DFT results

TASK gives nitrogen on oxygen's site with extra fluorine near the interface of amorphous SiO2 on amorphous InGaZnO4, model 2 (3.5 Å into the amorphous InGaZnO4 from interface 1) (remark: one site in one model; a metastable level in HSE06; the glass itself may hold the carrier; includes a wider rearrangement of the stack; an unsure charge correction; the same calculation in HSE06 missed its lab check) a defect level (+3/+2) above E_V of a-InGaZnO4 of 1.73 eV. HISS gives an O vacancy with added N near the interface of amorphous Al2O3 on amorphous InGaZnO4 (0.4 Å into the amorphous Al2O3 from interface 2) (remark: one site in one model; a metastable level in HSE06; the same calculation in HSE06 missed its lab check) a defect level (0/-1) above E_V of a-InGaZnO4 of 2.33 eV.